Simulation summary

We ran r2SCAN meta-GGA on Rb2HfBr4I2 [#12] and found that its mean distance from Rb to its 12 nearest neighbours is 3.945 Å.